First-principles data

Task: estimate the r2SCAN result for an O atom (bonded to 1 In, 1 Ga and 1 Zn at 1.80 to 2.06 Å) in amorphous InGaZnO4 (cooled at 270 K/ps) (defect-free, quenched sample 1) (remark: such values missed their lab check; a learned potential made the glass).
Answer: C_Q(¹⁷O) 5.10 MHz and asymmetry η_Q of the quadrupole coupling tensor 0.38